Computed values

r2SCAN gives FeGe2 [I4/mcm] (at 300 K) (remark: metallic, and in good metals electrons carry most of the heat; the lattice part leaves out scattering by electrons, so may be too high) an electronic thermal conductivity at 300 K from the Wiedemann–Franz law (PBEsol) of 16 W m-1 K-1, a phononic part of the thermal conductivity for heat flow along the crystallographic a axis of 7.8 W m-1 K-1, a κL along b of 7.8 W m-1 K-1 and a lattice thermal conductivity along the c axis of 8.9 W m-1 K-1.
r2SCAN predicts that AlHf3N [Cmcm] (300 K) (remark: metallic, and in good metals electrons carry most of the heat; the lattice part leaves out scattering by electrons, so may be too high) has a Wiedemann–Franz electronic thermal conductivity at 300 K of 24 W m-1 K-1, a phononic part of the thermal conductivity for heat flow along the crystallographic a axis of 25 W m-1 K-1, a κL along b of 13 W m-1 K-1 and a lattice thermal conductivity along the c axis of 21 W m-1 K-1. Experimentally, AlHf3N (phase not stated) has a thermal conductivity of 11.7 W/(m K) (ceramic).
r2SCAN predicts that AlB2-type MnB2 [P6/mmm] (300 K) (remark: metallic, and in good metals electrons carry most of the heat; the lattice part leaves out scattering by electrons, so may be too high) has an electronic thermal conductivity at 300 K from the Wiedemann–Franz law (PBEsol) of 27 W m-1 K-1, a phononic part of the thermal conductivity for heat flow along the crystallographic a axis of 90 W m-1 K-1, a κL along b of 90 W m-1 K-1 and a lattice thermal conductivity along the c axis of 61 W m-1 K-1. Experiment gives it a thermal conductivity of 10.2 W/(m K).
r2SCAN gives Ir2Si [Pnma] (300 K) (remark: metallic, and in good metals electrons carry most of the heat; the lattice part leaves out scattering by electrons, so may be too high) a Wiedemann–Franz electronic thermal conductivity at 300 K of 16 W m-1 K-1, a phononic part of the thermal conductivity for heat flow along the crystallographic a axis of 5.9 W m-1 K-1, a κL along b of 7.7 W m-1 K-1 and a lattice thermal conductivity along the c axis of 4.0 W m-1 K-1.
r2SCAN gives NiZr3O [Cmcm] (300 K) (remark: metallic, and in good metals electrons carry most of the heat; the lattice part leaves out scattering by electrons, so may be too high) a Wiedemann–Franz electronic thermal conductivity at 300 K of 11 W m-1 K-1, an intragrain lattice thermal conductivity along a for a grain size of 100 nm of 6.1 W m-1 K-1, a κL ∥ b (within one 100 nm grain) of 3.5 W m-1 K-1 and a c-axis κph within one 100 nm crystallite of 4.8 W m-1 K-1.
r2SCAN predicts that PtNiSi2 [P2_1/m] (300 K) (remark: metallic, and in good metals electrons carry most of the heat; the lattice part leaves out scattering by electrons, so may be too high) has a Wiedemann–Franz electronic thermal conductivity at 300 K of 34 W m-1 K-1, a phononic part of the thermal conductivity for heat flow along the crystallographic a axis of 4.6 W m-1 K-1, a κL along b of 5.9 W m-1 K-1 and a lattice thermal conductivity along the c axis of 6.5 W m-1 K-1.
r2SCAN predicts that V2GaC [P63/mmc] (at 300 K) (remark: metallic, and in good metals electrons carry most of the heat; the lattice part leaves out scattering by electrons, so may be too high) has a Wiedemann–Franz electronic thermal conductivity at 300 K of 34 W m-1 K-1, a phonon thermal conductivity (κph) of 22 W m-1 K-1, a lattice thermal conductivity κ_pure of isotopically pure material of 23 W m-1 K-1, a phonon thermal conductivity κph in grains of size 100 nm of 14 W m-1 K-1, a phononic thermal diffusivity of 8.0 mm²/s, an isochoric volumetric heat capacity of 2.75 MJ/(m³ K) and a heat-capacity-weighted anharmonic phonon linewidth as a percentage of frequency of 0.50.
r2SCAN predicts that γ-Nb4N3 [I4/mmm] (300 K) (remark: metallic, and in good metals electrons carry most of the heat; the lattice part leaves out scattering by electrons, so may be too high) has a Wiedemann–Franz electronic thermal conductivity at 300 K of 20 W m-1 K-1, a phonon thermal conductivity (κph) of 32 W m-1 K-1, a lattice thermal conductivity κ_pure of isotopically pure material of 33 W m-1 K-1, a phonon thermal conductivity κph in grains of size 100 nm of 22 W m-1 K-1, a phononic thermal diffusivity of 12 mm²/s, an isochoric volumetric heat capacity of 2.76 MJ/(m³ K) and a heat-capacity-weighted anharmonic phonon linewidth as a percentage of frequency of 0.26.
r2SCAN predicts that Y3Ge5 [Fdd2] (at 300 K) (remark: metallic, and in good metals electrons carry most of the heat; the lattice part leaves out scattering by electrons, so may be too high) has a Wiedemann–Franz electronic thermal conductivity at 300 K of 6.0 W m-1 K-1, a phononic part of the thermal conductivity for heat flow along the crystallographic a axis of 1.6 W m-1 K-1, a κL along b of 1.2 W m-1 K-1 and a lattice thermal conductivity along the c axis of 1.2 W m-1 K-1.
r2SCAN gives anti-CdI2-type Ti2O [P-3m1] (at 300 K) (remark: metallic, and in good metals electrons carry most of the heat; the lattice part leaves out scattering by electrons, so may be too high) a Wiedemann–Franz electronic thermal conductivity at 300 K of 38 W m-1 K-1, a phononic part of the thermal conductivity for heat flow along the crystallographic a axis of 49 W m-1 K-1, a κL along b of 49 W m-1 K-1 and a lattice thermal conductivity along the c axis of 27 W m-1 K-1.
r2SCAN predicts that Hf2Ge [I4/mcm] (at 300 K) (remark: metallic, and in good metals electrons carry most of the heat; the lattice part leaves out scattering by electrons, so may be too high) has a Wiedemann–Franz electronic thermal conductivity at 300 K of 31 W m-1 K-1, a phononic part of the thermal conductivity for heat flow along the crystallographic a axis of 19 W m-1 K-1, a κL along b of 19 W m-1 K-1 and a lattice thermal conductivity along the c axis of 24 W m-1 K-1.
r2SCAN gives hcp Al (300 K) (remark: metallic, and in good metals electrons carry most of the heat; the lattice part leaves out scattering by electrons, so may be too high) a Wiedemann–Franz electronic thermal conductivity at 300 K of 300 W m-1 K-1, an intragrain lattice thermal conductivity along a for a grain size of 100 nm of 10 W m-1 K-1, a κL ∥ b (within one 100 nm grain) of 10 W m-1 K-1 and a c-axis κph within one 100 nm crystallite of 8.5 W m-1 K-1.
r2SCAN gives Fe5SiB2 [I4/mcm] (at 300 K) (remark: metallic, and in good metals electrons carry most of the heat; the lattice part leaves out scattering by electrons, so may be too high) an electronic thermal conductivity at 300 K from the Wiedemann–Franz law (PBEsol) of 11 W m-1 K-1, a phonon thermal conductivity (κph) of 16 W m-1 K-1, a lattice thermal conductivity κ_pure of isotopically pure material of 16 W m-1 K-1, a phonon thermal conductivity κph in grains of size 100 nm of 9.8 W m-1 K-1, a phononic thermal diffusivity of 4.6 mm²/s, an isochoric volumetric heat capacity of 3.40 MJ/(m³ K) and a heat-capacity-weighted anharmonic phonon linewidth as a percentage of frequency of 0.57.
r2SCAN predicts that ordered TiGe0.25Si1.75 [P-1] (300 K) (remark: metallic, and in good metals electrons carry most of the heat; the lattice part leaves out scattering by electrons, so may be too high) has an electronic thermal conductivity at 300 K from the Wiedemann–Franz law (PBEsol) of 39 W m-1 K-1, a phononic part of the thermal conductivity for heat flow along the crystallographic a axis of 18 W m-1 K-1, a κL along b of 12 W m-1 K-1 and a lattice thermal conductivity along the c axis of 18 W m-1 K-1.
r2SCAN gives WCo7 [P-6m2] (at 300 K) (remark: metallic, and in good metals electrons carry most of the heat; the lattice part leaves out scattering by electrons, so may be too high) an electronic thermal conductivity at 300 K from the Wiedemann–Franz law (PBEsol) of 27 W m-1 K-1, a phononic part of the thermal conductivity for heat flow along the crystallographic a axis of 8.5 W m-1 K-1, a κL along b of 8.5 W m-1 K-1 and a lattice thermal conductivity along the c axis of 8.5 W m-1 K-1.
r2SCAN predicts that m-Ni4B3 (300 K) (remark: metallic, and in good metals electrons carry most of the heat; the lattice part leaves out scattering by electrons, so may be too high) has an electronic thermal conductivity at 300 K from the Wiedemann–Franz law (PBEsol) of 22 W m-1 K-1, a phonon thermal conductivity (κph) of 6.6 W m-1 K-1, a lattice thermal conductivity κ_pure of isotopically pure material of 6.8 W m-1 K-1, a phonon thermal conductivity κph in grains of size 100 nm of 4.9 W m-1 K-1, a phononic thermal diffusivity of 1.7 mm²/s, an isochoric volumetric heat capacity of 3.85 MJ/(m³ K) and a heat-capacity-weighted anharmonic phonon linewidth as a percentage of frequency of 1.6.